Calculations on V5CoRu6 (No. 65) with r²SCAN yield a plasma frequency of 3.82 eV, a rms Fermi velocity of 3.22 ×10⁵ m/s, a resistivity times mean free path of 12.0 ×10⁻¹⁶ Ω m², a lowest plasma frequency of 3.32 eV, a highest plasma frequency of 4.14 eV and a resistivity times mean free path along best axis of 10.2 ×10⁻¹⁶ Ω m².

With r²SCAN, we obtain for YMg2Au3 (No. 164) a plasma frequency of 4.85 eV, a rms Fermi velocity of 6.39 ×10⁵ m/s, a resistivity times mean free path of 14.6 ×10⁻¹⁶ Ω m², a lowest plasma frequency of 3.94 eV, a highest plasma frequency of 5.25 eV and a resistivity times mean free path along best axis of 12.6 ×10⁻¹⁶ Ω m².

With r²SCAN, we obtain for Ca2InBiN (No. 123) a plasma frequency of 3.62 eV, a rms Fermi velocity of 8.44 ×10⁵ m/s, a resistivity times mean free path of 32.7 ×10⁻¹⁶ Ω m², a lowest plasma frequency of 2.93 eV, a highest plasma frequency of 4.70 eV and a resistivity times mean free path along best axis of 20.9 ×10⁻¹⁶ Ω m².

With r²SCAN, we obtain for Hf3TiPt2N (No. 71) a plasma frequency of 2.80 eV, a rms Fermi velocity of 3.71 ×10⁵ m/s, a resistivity times mean free path of 25.9 ×10⁻¹⁶ Ω m², a lowest plasma frequency of 1.49 eV, a highest plasma frequency of 3.69 eV and a resistivity times mean free path along best axis of 17.8 ×10⁻¹⁶ Ω m².

With r²SCAN, we obtain for Sc4RhZn2Ga (No. 166) a plasma frequency of 3.44 eV, a rms Fermi velocity of 3.80 ×10⁵ m/s, a resistivity times mean free path of 16.7 ×10⁻¹⁶ Ω m², a lowest plasma frequency of 3.20 eV, a highest plasma frequency of 3.56 eV and a resistivity times mean free path along best axis of 15.6 ×10⁻¹⁶ Ω m².

Calculations on Zr3AuAl3 (No. 63) with r²SCAN yield a plasma frequency of 3.33 eV, a rms Fermi velocity of 3.86 ×10⁵ m/s, a resistivity times mean free path of 17.7 ×10⁻¹⁶ Ω m², a lowest plasma frequency of 2.30 eV, a highest plasma frequency of 4.26 eV and a resistivity times mean free path along best axis of 10.9 ×10⁻¹⁶ Ω m².

Calculations on CaAuZnGe2 (No. 119) with r²SCAN yield a plasma frequency of 4.95 eV, a rms Fermi velocity of 9.63 ×10⁵ m/s, a resistivity times mean free path of 19.8 ×10⁻¹⁶ Ω m², a lowest plasma frequency of 4.49 eV, a highest plasma frequency of 5.17 eV and a resistivity times mean free path along best axis of 18.5 ×10⁻¹⁶ Ω m².

Calculations on Co2PdP (No. 63) with r²SCAN yield a plasma frequency of 3.81 eV, a rms Fermi velocity of 3.83 ×10⁵ m/s, a resistivity times mean free path of 14.7 ×10⁻¹⁶ Ω m², a lowest plasma frequency of 3.51 eV, a highest plasma frequency of 4.04 eV and a resistivity times mean free path along best axis of 13.8 ×10⁻¹⁶ Ω m².

Calculations on HfNiCu4 (No. 216) with r²SCAN yield a plasma frequency of 2.82 eV, a rms Fermi velocity of 3.66 ×10⁵ m/s and a resistivity times mean free path of 25.2 ×10⁻¹⁶ Ω m².

With r²SCAN, we obtain for Ni5S8 (No. 216) a plasma frequency of 2.17 eV, a rms Fermi velocity of 2.69 ×10⁵ m/s and a resistivity times mean free path of 29.0 ×10⁻¹⁶ Ω m².

With r²SCAN, we obtain for CaSn3O(PO4)3 (P21/m) a plasma frequency of 1.10 eV, a rms Fermi velocity of 3.87 ×10⁵ m/s, a resistivity times mean free path of 164 ×10⁻¹⁶ Ω m², a lowest plasma frequency of 0.12 eV, a highest plasma frequency of 1.89 eV and a resistivity times mean free path along best axis of 57.0 ×10⁻¹⁶ Ω m².

Calculations on YHf2Ir2 (No. 139) with r²SCAN yield a plasma frequency of 3.26 eV, a rms Fermi velocity of 3.48 ×10⁵ m/s, a resistivity times mean free path of 17.2 ×10⁻¹⁶ Ω m², a lowest plasma frequency of 3.15 eV, a highest plasma frequency of 3.47 eV and a resistivity times mean free path along best axis of 15.5 ×10⁻¹⁶ Ω m².

With r²SCAN, we obtain for Hf3PdPt2Zn2Al (No. 38) a plasma frequency of 3.86 eV, a rms Fermi velocity of 4.82 ×10⁵ m/s, a resistivity times mean free path of 16.8 ×10⁻¹⁶ Ω m², a lowest plasma frequency of 2.05 eV, a highest plasma frequency of 5.79 eV and a resistivity times mean free path along best axis of 7.97 ×10⁻¹⁶ Ω m².

Calculations on YAgIn5 (No. 123) with r²SCAN yield a plasma frequency of 5.82 eV, a rms Fermi velocity of 9.04 ×10⁵ m/s, a resistivity times mean free path of 14.1 ×10⁻¹⁶ Ω m², a lowest plasma frequency of 4.87 eV, a highest plasma frequency of 6.23 eV and a resistivity times mean free path along best axis of 12.6 ×10⁻¹⁶ Ω m².

With r²SCAN, we obtain for Ni2HfGe (Cmcm) a plasma frequency of 3.99 eV, a rms Fermi velocity of 3.79 ×10⁵ m/s, a resistivity times mean free path of 12.4 ×10⁻¹⁶ Ω m², a lowest plasma frequency of 2.64 eV, a highest plasma frequency of 5.20 eV and a resistivity times mean free path along best axis of 8.16 ×10⁻¹⁶ Ω m².

With r²SCAN, we obtain for Fe5SiB2 (No. 140) a plasma frequency of 3.89 eV, a rms Fermi velocity of 3.35 ×10⁵ m/s, a resistivity times mean free path of 13.0 ×10⁻¹⁶ Ω m², a lowest plasma frequency of 3.81 eV, a highest plasma frequency of 4.04 eV and a resistivity times mean free path along best axis of 11.4 ×10⁻¹⁶ Ω m².